Simulation summary

1. monoclinic ordered In₀.₅Al₀.₅P₀.₅Sb₀.₅ (Cc), (010) face, 17.0 Å slab: HISS+SOC ionisation energy 5.5 eV